Calculated properties

| Compound | Method | Result |
|---|---|---|
| cubic PbSe(110) covered by ferroelectric orthorhombic ZrO$_{2}$(110) | r2SCAN+rVV10 with HSE06 band edges | band offset VBM(ZrO$_{2}$) − VBM(PbSe) -3.01 eV |
| trigonal BaMg$_{2}$As$_{2}$(0001) covered by orthorhombic InS(010) | r2SCAN+rVV10 with HSE06 band edges | band offset VBM(InS) − VBM(BaMg$_{2}$As$_{2}$) -0.72 eV; band offset CBM(InS) − CBM(BaMg$_{2}$As$_{2}$) -0.40 eV |